Formula & Space group & Method & Result \\
\hline
CaAu2Al & R-3m & r2SCAN meta-GGA & volume 21.7 Å³ per atom \\
tetragonal VMg2O4 & I41/amd & HSE06 hybrid DFT & theoretical band gap 2.37 eV \\
KSbO(OH)4 & P-1 & r2SCAN meta-GGA & theoretical least direct gap with spin-orbit coupling 4.15 eV \\
orthorhombic AuPd3 & Imm2 & r2SCAN meta-GGA & nearest neighbours (Pd–Au) 2.78 Å; nearest neighbours (Pd–Pd) 2.79 Å \\
tetragonal Pd6UNa & P4/mmm & r2SCAN meta-GGA & field gradient Vzz (Na) 0.16 ×10²¹ V/m²; field gradient's asymmetry (Na) 0.06; quadrupole coupling size (Na) 0.410 MHz; highest NQR line (Na) 0.205 MHz \\
orthorhombic NpLi2Se3 & Cmmm & r2SCAN meta-GGA & net moment 0.00 μB per atom \\
orthorhombic AlRh2Sr2 & Immm & r2SCAN meta-GGA & states at the Fermi level per eV per atom of its element (Sr 4d) 0.33; states at the Fermi level per eV per atom of its element (Rh 4d) 0.36; states at the Fermi level per eV per atom of its element (Al 3p) 0.42 \\
Cs3CoCl7 & P21/c & r²SCAN+U+rVV10 & nearest neighbours (Co–Cl) 2.26 Å; nearest neighbours (Cs–Cl) 3.45 Å \\
tetragonal CuAg6Se4 & I-42m & r2SCAN meta-GGA & unscreened plasma energy of free electrons 3.05 eV; least unscreened plasma energy over polarisations 0.78 eV; lowest plasmon 13.39 eV; sunlight absorbed by an opaque piece 64 %; daylight through a 10 nm film 48 %; width of hyperbolic range 0.62 eV \\
orthorhombic SeBr3Cl & Pmn21 & r²SCAN+rVV10 & electron mass (along a) 0.63 m_e; electron mass (along c) 3.0 m_e; electron mass (along b) 32 m_e \\
orthorhombic CoV12Si3 & Pmmm & r2SCAN meta-GGA & reflectance (450 nm) 59 %; reflectance (550 nm) 62 %; reflectance (633 nm) 65 %; reflectance (650 nm) 65 % \\
LaMnSbO & P4/nmm & r2SCAN meta-GGA & distance to the next valence band of its spin 0.00 eV \\